DFT results

crystal; symmetry; system; theory; remark; result
bare Cu(111); -; "band of the skeletal bend at N bonded to two C and two Cu (mixed with the antisymmetric Cu-N stretch of N bonded to two C and two Cu; the lower in wavenumber of 2 such; one mode per cell) at the reacting site after the step SiMe3(NMe2) → SiMe3* + NMe2*, 0.9 nm² cell"; rev-vdW-DF2; "such values missed their lab check in r2SCAN+rVV10; the product may have lower forms"; harmonic frequency 360 cm-1
alpha-quartz SiO2; P3221; As on Si's site next to C on O's site, net spin 2 μB at charge +3 and 1 μB at charge +2, in a metastable form at charge +2; HISS; "it has rearranged away from the named sites; one charge is never the lowest (negative U); the same atoms are lower as another defect; the spin is unsure; the pair isn't bound at some charges; an unsure charge correction; such values missed their lab check"; "structural relaxation energy of the q = +3 state from the atomic positions of the q = +2 state 1.45 eV; HR factor, q = +3, starting at the q = +2 geometry 56; effective phonon frequency ħΩ for charge state +3 in the +3/+2 configuration coordinate diagram 21 meV; structural relaxation energy of the q = +2 state from the atomic positions of the q = +3 state 1.81 eV; HR factor, q = +2, starting at the q = +3 geometry 52; effective phonon frequency ħΩ for charge state +2 in the +3/+2 configuration coordinate diagram 30 meV"
bare (111)-oriented palladium surface; -; "surface Pd atom (bonded to 9 Pd, and to Zn of the adsorbate; level with the adsorbate-free surface's top heavy atom; one of 3 alike) beside the adsorbed product of the step ZnEt2 → ZnEt* + Et*, coverage 0.95 per nm²"; RPBE ΔSCF on r2SCAN+rVV10 geometries; "its lab check passed, but had no case like this; the product may have lower forms"; "Pd 3d5/2 core-level binding energy (CLBE, Fermi-level reference, aligned to one measured peak) 335.08 eV; XPS chemical shift of Pd 3d5/2 from the substrate component 0.00 eV"
4H-silicon carbide; -; nearest-neighbor Cᵢ–Sc_{Si} pair, 4H polytype, charge -2, spin 1/2, on the quasi-cubic site of Si, about Cs symmetry, nucleus: C with 4 Si at 1.87 to 1.90 Å, 3.04 Å from the atom with the most spin, mean of 2 alike; hybrid DFT (HSE06); -; "¹³C hyperfine A-tensor eigenvalue closest to zero 18.6 MHz; middle principal component of the carbon-13 HFC tensor (ordered by magnitude) 18.7 MHz; ¹³C hyperfine tensor eigenvalue with the largest absolute value 22.0 MHz; core-polarization contribution to the ¹³C isotropic hyperfine coupling constant -0.46 MHz"
bare (110)-oriented tungsten surface; -; "Cl atom (in Cl3Ti; bonded to Ti) of the adsorbed product of the step TiCl4 → TiCl3* + Cl*, coverage 0.88 per nm²"; PBEsol ΔSCF on r2SCAN+rVV10 geometries; "its lab check passed, but had no case like this; the product may have lower forms"; Cl 2p3/2 core-level binding energy (CLBE, Fermi-level reference, aligned to one measured peak) 198.36 eV
Ca-Sn co-doped wurtzite AlN with 16.7% Ca and 16.7% Sn on the cation sites; -; stress-free, one quasi-random Al32Ca8Sn8N48 cell, uniform polarization reversal through the layered hexagonal structure; DFT (LDA); "the same calculation in r2SCAN+rVV10 missed its lab check; real films switch at far lower fields"; "intrinsic coercive field from the maximum slope of the switching path, forward 25.9 MV/cm; intrinsic switching field from the maximum slope of the energy path, backward 23.7 MV/cm"
the gas-phase dissociative ionization e⁻ + BMe3(SMe2) → BMe2(SMe2) + CH3⁺ + 2 e⁻; -; -; B2GP-PLYP-D3(BJ)//ωB97X-D3(BJ); not checked against measurements; E_th (thermochemical, 0 K) 13.48 eV
Ta(CH₃)NCl₂_ad → Ta(CH₃)Cl₂_ad + N_ad on TaN(10-11) (ε phase, N termination); -; -; harmonic transition-state theory on RPBE//rev-vdW-DF2; the saddle has no imaginary mode on a rigid slab; "log10 of the forward rate constant in s⁻¹ at 200 °C -1.1; log10 of the forward rate constant in s⁻¹ at 300 °C 1.1; log10 of the forward rate constant in s⁻¹ at 400 °C 2.7; log₁₀(k_−1/s⁻¹), reverse step, per site with θ = 1 for each reacting adsorbate, T = 300 °C 7.6"
a-InGaZnO₄ obtained at a quenching rate of 270 K ps⁻¹; -; "In atom (neighbours O at 2.05, 2.06, 2.10, 2.21 and 2.22 Å; nearest metal Ga at 3.30 Å; 6.01 Å from the defect) at an O vacancy holding one H (charge 0; as H on metal; the missing O was bonded to 2 In and 1 Ga; nearest metals In at 2.0 Å, In at 2.1 Å, Ga at 2.2 Å, Ga at 3.4 Å and In at 3.5 Å)"; DFT (r2SCAN); "a learned potential made the glass; the structure isn't a minimum in HSE06; this form is never the stable one in HSE06"; "N_s↑ − N_s↓ in the atom's PAW sphere 0.001 electrons; p spin population ρ_p inside the atom's PAW sphere 0.002 electrons; n_d↑ − n_d↓ in the atom's PAW sphere 0.001 electrons"
solid Zn4(OCH2tBu)4(Et)4; -; molecular crystal, space group P42/n, 2 formula units per primitive cell; r2SCAN-D4//rev-vdW-DF2; "the same calculation in rev-vdW-DF2 missed its lab check on differences between like compounds; melting and decomposition are ignored; this method overstates metal-organics' vapor pressures, on average over tenfold; a very soft mode may overstate the entropy and pressure"; log10 vapour pressure (Pa) at 175 °C 0.9
bare C54-phase TiSi₂(001); -; "surface Ti atom (bonded to 8 Si, and to Al of the adsorbate; level with the adsorbate-free surface's top heavy atom) beside reacted AlHMe2 (split into C2H6Al (on Si and Ti) and H (on Si and Ti)), coverage 0.64 per nm²"; PBEsol ΔSCF on r2SCAN+rVV10 geometries; "its lab check passed, but had no case like this; the thin slab distorts; the surface is metastable, as it has a lower form; other products may be lower"; XPS chemical shift of Ti 2p3/2 from the substrate component 0.56 eV
N₂O* on Rh(111) bearing 2.5 pre-adsorbed N,N′-dimethylacetamidinate (Me-amd) ligands per nm²; -; 1.57 nm² cell, Me-amd: N,N'-dimethylacetamidinate; r2SCAN+rVV10//rev-vdW-DF2; "the same calculation in rev-vdW-DF2 missed its lab check on clean surfaces; the slab's lower magnetic state isn't used"; adsorption energy, with more negative values meaning stronger binding -1.09 eV
Pca2₁ Hf₀.₅Zr₀.₅O₂ with 6.25% Eu on cation sites, compensated by vacancies on 1.56% of O sites; -; stress-free, one quasi-random Hf15Zr15Eu2O63 cell, uniform polarization reversal with oxygen crossing the cation planes, through Pbcm; HSE06 on r2SCAN+rVV10 geometries; 4f levels left out; calculated band-gap energy (at the transition state) 4.91 eV
AlN (aluminum nitride); P6₃mc; S replacing N at a screw-type threading dislocation with a c-type Burgers vector, Burgers vector [0001], line along [0001], lowest core structure found, one defect per 10.0 Å of line; DFT (r2SCAN); -; "S nearest-neighbour distance at the dislocation core (q = +1) 2.40 angstrom; Löwdin Q(S), core site, charge state +1 -0.23 e; lowest-energy site to core center distance (q = +1) 1.8 angstrom; ΔV/V (Voronoi) of its most favorable site in the clean core (q = +1) 24.5 %"
interstitially incorporated Rh in amorphous Si₂N₂O; -; charge +1, mean over cells' lowest sites; DFT (r2SCAN); "a learned potential made the glass; the guest binds to a flaw of the glass in some cells"; "Bader charge of Rh 0.35 e; spin moment of the whole cell (N↑ − N↓) 1.3 μ_B"
HF-induced Si–O bond scission in Si(CH₃)(OH)₂–OSiH₃ (low-k OSG cluster model) in water; -; 2 further explicit waters, etchant at 1 mol/L, associative path; ωB97M-V/SMD//B3LYP-D4; this method missed its lab check; "gas-phase electronic energy term in the Gibbs free energy barrier ΔG‡ at 25 °C 5.9 kJ mol⁻¹; continuum solvation contribution to ΔG‡ at 25 °C 2.2 kJ mol⁻¹; vibrational zero-point term in the activation Gibbs energy at T = 25 °C 7.3 kJ mol⁻¹; ΔH‡_thermal (25 °C, excl. ZPE) -4.7 kJ mol⁻¹; entropy term (-TΔS) of the free energy barrier at 25 °C 59.0 kJ mol⁻¹"
beta-gallium oxide; C2/m; nearest-neighbor Cl_{O}–Ca_{Ga} pair, charge +2, spin 1, on the Ga site with 4 O at a mean 1.84 Å and the O site with 3 Ga at a mean 1.91 Å, about C1 symmetry, nucleus: Ca with 6 O at 2.11 to 2.58 Å and 1 Cl at 2.60 Å, part of the defect, 2.18 Å from the atom with the most spin; DD-PBE0 on HSE06 geometries; the isotropic part lacks core polarization; "⁴³Ca Fermi contact coupling -4.22 MHz; anisotropic ⁴³Ca hyperfine constant b (A∥ = a + 2b) -1.53 MHz"
fully OH-functionalized Si(111), one OH per top-layer atom; -; "Cl atom (in Cl3Zr; bonded to Zr; one of 3 alike) of reacted ZrCl4 (split into Cl3Zr (on O) and Cl (with no bond to the surface)), coverage 0.87 per nm²"; PBEsol ΔSCF on r2SCAN+rVV10 geometries; "not checked against measurements; an idealized termination; other products may be lower"; chemical shift ΔE_b of the chlorine 2p3/2 binding energy relative to chlorine bonded to zirconium in ZrCl₄ vapour -2.85 eV
amorphous In-Ga oxide (In:Ga = 2:1); -; O atom (bonded to 3 In at 2.06 to 2.15 Å), defect-free, quenched sample 6; LAK on r2SCAN geometries; "such values missed their lab check; a learned potential made the glass"; ¹⁷O quadrupolar coupling constant C_Q 3.50 MHz
gas-phase OA reaction Rh(hfac)(CO)₂ + CH₄ ⟶ RhH(hfac)(CH₃)(CO)₂; -; hfac: hexafluoroacetylacetonate; ωB97M-V//ωB97X-D3(BJ); this method missed its lab check on transition metals' reaction enthalpies; "enthalpy change from reactants to products at 298 K 97.1 kJ mol⁻¹; Δ_rG(100 °C, 1 bar) 144.9 kJ mol⁻¹; Δ_rG(200 °C, 1 bar) 158.0 kJ mol⁻¹; Δ_rG(300 °C, 1 bar) 170.9 kJ mol⁻¹; Δ_rG(400 °C, 1 bar) 183.6 kJ mol⁻¹"
a-In–Ga–Zn–O with cation ratio In:Ga:Zn = 3:2:1; -; "In atom (bonded to 6 O; 3.25 Å from the defect) at interstitial H (charge -1; as a hydroxyl; nearest metals Ga at 2.3 Å, Ga at 2.5 Å, In at 2.6 Å, In at 3.1 Å and In at 3.2 Å)"; HSE06 on r2SCAN geometries; "such values missed their lab check, which had only other elements; a learned potential made the glass; metals trap two of the electrons, and in HSE06 such forms are almost never as stable as charge +1; includes a lasting rearrangement of the glass"; ¹¹⁵In C_Q 261 MHz
the gas-phase protolysis Ir(acac)(cod) + (CH3)2NNH2 → Ir(CH3N(CH3)NH)(cod) + Hacac; -; Hacac: acetylacetone (enol), acac: acetylacetonate, cod: 1,5-cyclooctadiene; transition-state theory with Eckart tunneling on ωB97M-V//ωB97X-D3(BJ); this method missed its lab check on rates; "decadic logarithm of the fraction of reactive collisions in the infinite-pressure limit at 100 °C -16.4; decadic logarithm of the fraction of reactive collisions in the infinite-pressure limit at 200 °C -14.4; decadic logarithm of the fraction of reactive collisions in the infinite-pressure limit at 300 °C -13.0; decadic logarithm of the fraction of reactive collisions in the infinite-pressure limit at 400 °C -12.0"
attack of OH⁻, accompanied by N(CH₃)₄⁺, that cleaves the Si–N bond of Si(CH₃)₂(NH₂)-NHSiH₃ (a molecular model of SiCN) in water; -; 3 further explicit waters, etchant at 1 mol/L, its parts already together, associative path; LC-ωPBE-D3(BJ)/SMD//B3LYP-D4; "this method missed its lab check; ωB97M-V's Si-N barriers are far below those from measured etch rates"; "activation free energy at 25 °C (largest rise from the reactants or any earlier minimum) 84.2 kJ mol⁻¹; lg(k/s⁻¹) per bond from Eyring theory at 25 °C and c(preassociated etchant) = 1 mol/L -2.0"
monoclinic HfO₂(001) hydroxylated to 7.6 bridging OH/nm²; -; "reaction O-H* + O-SiH3* → (O)2SiH2* + H2 (later ligand exchange; following O-H* + SiH3(NiPr2) → O-SiH3* + HNiPr2; the grafted Si is bonded to one O of the surface), 1.06 nm² cell"; HSE06-D3(BJ)//r2SCAN+rVV10; "r2SCAN+rVV10 missed its lab check on barriers; may be largely strain"; "E_a 0.85 eV; reverse activation energy relative to the adsorbed products 0.83 eV"
rutile-structured TiO₂ with 1 gadolinium substituted for titanium and 1 interstitially incorporated hydrogen per 16 formula units; -; lowest arrangement found, stress-free, space group P1, the ideal rutile cell's axes a ≤ b; DFT-PBEsol; "not checked against measurements; the rutile cell can't hold a distortion that may lower it; undoped rutile TiO2 comes out much too soft; includes local shifts around the defects"; "average polar displacement of Ti along a 0.013 angstrom; average Ti polar off-centering along b 0.027 angstrom; average Ti polar off-centering along c 0.043 angstrom"
amorphous indium zinc oxide with an atomic In:Zn ratio of 5:1; -; "In atom (neighbours O at 2.13, 2.17, 2.19, 2.20 and 2.37 Å; H at 1.91 Å; nearest metal Zn at 2.75 Å; 1.91 Å from the defect) at interstitial H (charge -1; as H on metal; nearest metals In at 1.9 Å, In at 1.9 Å, In at 3.2 Å, In at 3.2 Å and In at 3.5 Å)"; HSE06 ΔSCF on r2SCAN geometries; "not checked against measurements; a learned potential made the glass; usually not the lowest form at this charge; includes a lasting rearrangement of the glass; without the cell's charged background, about 0.2 eV higher per unit of positive charge"; In 3d core-level shift (CLS) from the mean In binding energy in the pristine film 0.04 eV
Ge(100)-2×1 with both atoms of every dimer capped by a single H; -; reaction Ge-H* + Ti(NMe2)4 → Ge-Ti(NMe2)3* + HNMe2 (ligand exchange on a hydrogen-ended surface), 1.28 nm² cell; HSE06-D3(BJ)//r2SCAN+rVV10; "not checked against measurements; a lower path may exist"; "activation energy from the adsorbed state 0.34 eV; transition-state energy relative to the separated reactants -0.46 eV; reverse activation energy from the adsorbed products 0.44 eV; ΔE‡_overall, largest rise from any state to a subsequent one, desorption step included 0.34 eV"
(001)Ge/GeO₂ structure; -; "Ge atom (bonded to 4 O at 1.65 to 1.81 Å; 1.7 Å from the defect's centre; 4.2 Å into the amorphous GeO2 from the interface) at an O dangling bond (backed by one Ge) (charge -1; 5.1 Å into the amorphous GeO2 from the interface) in a stack"; hybrid DFT (HSE06); one small model of the interface; IAO-derived net atomic charge q(Ge) in the ground state 1.57 e
an O vacancy near the interface of HfO2/SiO2 on Si0.75Ge0.25(001) strained to Si; -; 1.3 Å into the amorphous SiO2 from interface 1, the upper (001) face of Si0.75Ge0.25 against SiO2, at a site bonded to 2 Si; HISS; "one site in one model; one charge is only metastable; not converged with the cell's size; the same calculation in HSE06 missed its lab check"; "+2/0 CTL relative to the Si₀.₇₅Ge₀.₂₅ VBM -0.37 eV; +1/0 CTL relative to the Si₀.₇₅Ge₀.₂₅ VBM -0.97 eV"
PtAl₂ (platinum dialuminide); Fm-3m; Ar at a vacancy trap on the Pt sublattice, Ar next to 8 Al; PBEsol on rescaled r2SCAN geometries; "not checked against measurements; the lowest interstitial has a host atom off its site, which may take a high barrier to reach; in the undisturbed crystal it would dissolve less, bind to vacancies much more strongly and perhaps move faster"; "binding energy E_b between the vacancy and the Ar interstitial (zero-point vibrations omitted, positive if binding is favourable) 1.76 eV; energy released when the vacancy captures an interstitial Ar atom (positive if exothermic, with r²SCAN zero-point correction) 1.76 eV"
nitrogen on the oxygen site near the interface of a-HfO₂ on a-SiO₂; -; 0.7 Å into the amorphous HfO2 from interface 1, at a site bonded to 1 Hf + 1 Si; hybrid DFT (HSE06); "one site in one model; this method missed its lab check"; "ε(+1/-1) − E_VBM, a-HfO₂ 1.63 eV; thermodynamic transition level (+1/-1), energy below the conduction band minimum of amorphous HfO₂ 3.92 eV; ε(+1/-1) − E_VBM, a-SiO₂ 2.46 eV; thermodynamic transition level (+1/-1), energy below the conduction band minimum of amorphous SiO₂ 5.02 eV"
isolated slab with 8 metal-atom layers built from bulk ferroelectric Pca21 Hf₀.₅Zr₀.₅O₂ in the (101) orientation; -; polar axis c, Hf and Zr in alternate planes, with 1 × (O added as a peroxide) on each face per 37 Å² cell; r2SCAN+rVV10; "not checked against measurements; it may have no barrier to the lower form; only metastable"; "mean bond length of oxygen with 3 cation neighbours on the positively polarised face 2.13 angstrom; average q_Bader of O bound to 3 cations (P+ face) -1.31 e; mean bond length of peroxide O bound to 2 cations (at the polarization's positive face) 2.23 Å; mean Bader charge of peroxide O bound to 2 cations (at the polarization's positive face) -0.69 e"